Simulation summary

| formula | space group | functional | highest polar longitudinal frequency [cm-1] |
|---|---|---|---|
| BaAgB$_3$S$_6$ | #9 | DFT-r2SCAN | 952 |
| Ni$_2$FeO$_2$(BO$_3$) ludwigite | - | r2SCAN+U and HSE06 | 1338 |
| Zr$_{15}$VO$_{32}$ | #1 | r2SCAN+U and HSE06 | 820 |
| NiGaAlO4 | Imma | r2SCAN+U and HSE06 | 804 |
| MnP$_2$S$_6$ | #5 | r2SCAN+rVV10 and HSE06 | 593 |
| Sr$_2$CaS$_3$ | #164 | r2SCAN and r2SCAN+rVV10 | 320 |
| Rb$_2$SnO$_2$ | #19 | DFT-r2SCAN | 624 |
| Ca$_2$TaWO$_6$ | #14 | r2SCAN+U and HSE06 | 717 |
| Li$_2$CuO$_2$ | #12 | r2SCAN and HSE06 | 719 |
| MgCdS2 | Cm | DFT-r2SCAN | 394 |
| CuCoTeO$_6$ | #7 | r2SCAN+U and HSE06 | 759 |
| BaBPO$_5$ | #152 | DFT-r2SCAN | 1249 |